DFT results

BaSrTi2O6 in P4/mmm, +0.8% biaxial strain in the (001) plane by r²SCAN -> lattice constant a 3.988 Å, lattice constant c 7.868 Å, density 5.529 g/cm³, mean distance to the nearest neighbour 2.135 Å, shortest distance from Ba to its first shell of neighbours 2.820 Å, longest distance from Ba to its first shell of neighbours 2.845 Å
B7NP6 in I-4m2, +3% biaxial strain in the (001) plane by GGA-PBEsol -> hole mass (harmonic mean over directions) 0.335 m_e, energy relative to the unstrained cell 22.90 meV/atom, mean in-plane stress, positive in tension 11.06 GPa
alpha-As2Te3 in C2/m, -1.6% biaxial strain in the (100) plane by r²SCAN+D3(BJ) -> energy relative to the unstrained cell 4.166 meV/atom, mean in-plane stress, positive in tension -1.447 GPa
P2O3 in Cmc21 by HSE (remark: doubtful: it relaxed to a cell whose proportions differ from the given one's by over 8%) -> calculated smallest direct gap 5.586 eV